Computed values

Compound, System, Functional, Remark, Result
"initially bare cubic TaN(100), then modified (added O: 1.3 per nm²)", "recoil ejection of O from the surface, O recoil perpendicular to and away from the surface, outermost site, 1 O–Ta surface bond, cell area 0.77 nm², 0 K", r²SCAN molecular dynamics, not checked against measurements, estimated outward kinetic energy of the ejected O atom after a recoil of 9.124 eV 0.12 eV; estimated outward kinetic energy of the ejected O atom after a recoil of 12.69 eV 3.81 eV
"fluorinated α-Al2O3(0001), with 15.3 bridging F per nm²", "recoil ejection of O from the surface, kick 50° from the outward normal at a random open azimuth to the O atom, which has 4 O-Al bonds to the surface and lies 2.07 Å below the highest atom, 1.37 nm² cell at 0 K", r²SCAN molecular dynamics, not checked against measurements, estimated outward kinetic energy of the ejected O atom after a recoil of 28.93 eV 2.35 eV